Calculated properties

| Crystal | Symmetry | System | Theory | Remark | Result |
|---|---|---|---|---|---|
| reaction Hf(NH3)(Cp)* → Hf(Cp)* + NH3* on Hf/N-terminated HfN(100) | - | - | harmonic transition-state theory on rev-vdW-DF2 | this method missed its lab check on barriers; only an estimate, as no saddle converged | log10 of the forward rate constant in s⁻¹ at 200 °C 8.5; log10 of the forward rate constant in s⁻¹ at 300 °C 9.3; log10 of the forward rate constant in s⁻¹ at 400 °C 10.0; log10 of the reverse rate coefficient in s⁻¹ per surface site at 300 °C, for unit coverages of the reacting species 7.2 |
| 4H-SiC | P63mc | As on Si's site next to Cl on C's site, 4H polytype, charge -1, spin 1/2, on the hexagonal site of C and the hexagonal site of Si, about C1 symmetry, nucleus: Si with 3 C at 1.83 to 1.84 Å and 1 Cl at 2.40 Å, with the most spin | DD-PBE0 on HSE06 geometries | the isotropic part lacks core polarization | isotropic ²⁹Si hyperfine parameter A_iso -78.2 MHz; anisotropic HF interaction constant b for ²⁹Si (defined by A∥ = a + 2b) -37.1 MHz |
| am-InGaZnO4 | - | O atom (neighbours Ga at 1.85 Å (which has 4 O), Ga at 1.98 Å (5 O), In at 2.25 Å (5 O); 2.39 Å from the defect) at an O vacancy (charge +2; the missing O was bonded to 2 Ga and 1 Zn; nearest metals Zn at 2.1 Å, Ga at 2.4 Å, Zn at 2.9 Å, Ga at 2.9 Å and In at 3.1 Å), broadening = 1 eV, energy calibrated to expt. ZnO peak | r2SCAN with half a core hole | such values missed their lab check; a learned potential made the glass | O K-edge absorption onset at a cross section of 0.25 Mb 531.86 eV; center of gravity of the O K-edge absorption from 528 to 548 eV 538.53 eV; O K-edge XAS peak position (1st of 3 peaks) 533.6 eV; O K-edge photoabsorption peak location (no. 2 of 3) 538.7 eV; energy of the 3rd of 3 peaks in the O K-edge XAS spectrum 542.6 eV |
| the reaction HfBr3* → HfBr2* + Br* on Si-terminated HfSi(210) (axes b < c < a) | - | - | harmonic transition-state theory on rev-vdW-DF2 | this method missed its lab check on barriers; the saddle has no imaginary mode on a rigid slab | log10 of the forward rate constant in s⁻¹ at 200 °C 6.0; log10 of the forward rate constant in s⁻¹ at 300 °C 7.1; log10 of the forward rate constant in s⁻¹ at 400 °C 7.9; log10 of the reverse rate coefficient in s⁻¹ per surface site at 300 °C, for unit coverages of the reacting species 11.5 |
| slab model of the monoclinic HfO2 (-111) surface (P21/c, free-standing, 6 cation layers) | - | no surface passivation, La incorporated on Hf sites of the second cation layer from the top, 2 per 44 Å² cell along with 1 oxygen vacancy | r2SCAN on r2SCAN+rVV10 geometries | not checked against measurements; includes a move of the O vacancy to the surface | doping-induced change in the vacuum level difference (dopant-side surface minus opposite surface) 0.01 eV |
| monoclinic HfO2 | P2_1/c, no. 14 | defect pair of substitutional tin on the hafnium site and substitutional carbon on the oxygen site (Sn(Hf)–C(O)), O site, CN = 3 (Hf), d_avg = 2.08 Å, M = 1 μB (q = +1), 2 μB (q = 0) | HSE06 | one charge is never the lowest (negative U); the spin is unsure; one vibration describes it poorly; such values missed their lab check | HR factor, q = +1, starting at the q = 0 geometry 29; ħω_eff, charge state q = +1, along the +1/0 configuration coordinate 86 meV; ħω_eff, charge state q = 0, along the +1/0 configuration coordinate 36 meV |
| gaseous Mg(OH)(dmap) | - | name: (1-dimethylamino-2-propoxo)(hydroxo)magnesium | binary-encounter-Bethe (BEB) theory on G0W0 levels//ωB97X-D3(BJ) | not checked against measurements | kiz (Maxwellian, Te = 2 eV) 5.7e-16 m³/s; kiz (Maxwellian, Te = 3 eV) 4.5e-15 m³/s; kiz (Maxwellian, Te = 5 eV) 2.9e-14 m³/s; kiz (Maxwellian, Te = 10 eV) 1.5e-13 m³/s |
| electron-impact ion-pair formation from gas-phase Sb(C(CH3)3)Cl2, e⁻ + Sb(C(CH3)3)Cl2 → SbCl2⁻ + (CH3)3C⁺ + e⁻ | - | - | PBE0-D3(BJ)//ωB97X-D3(BJ) | not checked against measurements; a ground state's spin is unsure | 0 K thermochemical threshold energy 7.09 eV |